{"compound": "β-Ga₂O₃", "system": "Be_Ga–Ge_Ga complex, 0 charge state, on the gallium site with 4 oxygen neighbors between 1.84 and 1.87 Å", "method": "r2SCAN", "QTAIM charge of a single O atom 3.1 Å away from the defect centre [e]": -1.29, "QTAIM charge of a single Ga atom 3.5 Å away from the defect centre [e]": 1.99, "QTAIM charge of a single O atom 3.6 Å away from the defect centre [e]": -1.30, "Ga Bader charge averaged over 2 atoms located 4.1 Å from the center of the defect [e]": 1.98, "QTAIM charge of a single Ga atom 4.4 Å away from the defect centre [e]": 1.91, "QTAIM charge of a single Ga atom 4.6 Å away from the defect centre [e]": 1.91}